At the PET-OMat-S (machine-learned potential) level, B2 Cr1 V1 (No. 38) shows a volume per atom of 8.7 Å3/atom. At the r2SCANh+SOC level, Al4 As3 In1 P2 (No. 119) shows a calculated smallest valence-to-conduction band gap at the same k-point of 2.041 eV. At the r2SCAN level, Cu2AlBS4 (C2) shows a median of the optical transition energies of 6.480 eV. At the PET-OMat-S (machine-learned potential) level, Ta3Nb3W4Mo4 (Cmmm) shows a formation energy of -0.06 eV per atom. At the PBEsol level, Ta5Nb5Mn2 (Pmmm) shows a volume per atom of 16.3 Å3/atom. According to MACE-MPA-0+D3(BJ) (machine-learned potential), SrRhO6Br (P312) has a c44 of 28.01 GPa, a Poisson's ratio (Voigt–Reuss–Hill average) of 0.298, a polycrystalline longitudinal sound velocity of 4.654 km s⁻¹, a v_t (polycrystal) of 2.496 km s⁻¹ and a θ_D from the mean sound velocity of 342.8 K. According to PBEsol, Cu3 Ge4 O12 Sr1 (No. 204) (cell parameters taken from SrCu3Sn4O12) (remark: doubtful: the gap is so narrow that the bands may be crossed or inverted) has a calculated bandgap energy of 0.05 eV. At the r2SCAN level, Al1 As3 B2 (No. 186) (cell parameters taken from AlB2P3) shows a reflectivity at 589 nm of 29.59 %, a refractive index at 589 nm of 3.374, an imaginary part of the refractive index at 589 nm of 0.185, a refractive index at 193 nm of 2.487 and an imaginary part of the refractive index at 193 nm of 3.496.